DFT results

Crystal	Case	Functional	Remark	Result
dangling bond on an N atom bonded to three Ga, near the Al2O3–GaN(0001) interface	1.0 Å into the GaN from interface 2, the N face, (000-1), of GaN against Al2O3, total charge 0, reaction: N• + H2 → N-H + H	RPBE	one path at one site in one model; the start is hardly a minimum; no saddle lies above both ends; not checked against measurements	E_a,fwd 0.00 eV
glassy MgSiO3	reaction Si-O + H2O → Si-OH + H-O of one molecule with one Si-O bond, one representative bond, r = 1.61 Å, attacked atom Si (neighbors O ×4), leaving atom O (neighbors Si ×1, Mg ×3, angles to the bond 82°/99°/113°)	r2SCAN+rVV10	barely checked against measurements; a learned potential made the glass; other bonds change too; probably about 0.2 eV too low, to judge by coupled cluster on molecules; the search is unsure in glasses with a metal; the attacked bond doesn't fully break	TS energy (relative to the isolated molecule and bare glass) 1.41 eV
initially bare Al(111), after adsorbing 7.3 Br per nm²	removal of one surface atom as AlBr3(g), 0.83 nm² cell	r2SCAN+rVV10	not checked against measurements; a rebuilt layer, which a real surface needn't reach; an upper bound	energy cost of removal at the easiest site found, with any ligands abstracted from the surface 1.16 eV
α-PbO2-type TiO2 with 1 Y for Ti and 1 Sb for Ti in 8 formula units	lowest arrangement found, stress-free	DFT (LDA)	the same calculation in r2SCAN+rVV10 missed its lab check; these methods wrongly put other TiO2 phases below rutile; the α-PbO2-type cell's phonons weren't tested	E − E_rutile -73.7 meV per formula unit